DFT results

CaBaSi<sub>4</sub> [I-4m2] by SOGGA -> ΔH<sub>f</sub> -0.43 eV atom⁻¹